Calculated properties

Task: estimate the r²SCAN molecular dynamics result for one impact of a neutral 25 eV Kr atom on bare Cu(111) (incident along the normal, aimed at a point 0.1 Å from the highest Cu atom, on a line that passes 0.10 Å from Cu at the top and 1.36 Å from Cu 2.1 Å below the top, slab at 0 K) (remark: one trajectory, not a mean).
Answer: outgoing kinetic energy of the scattered krypton projectile 0.55 eV, ratio of outgoing to incoming kinetic energy for scattered krypton 2.2 %, θ_f (scattered Kr, from normal) 7 ° and scattering angle of reflected Kr relative to the incident direction 173 °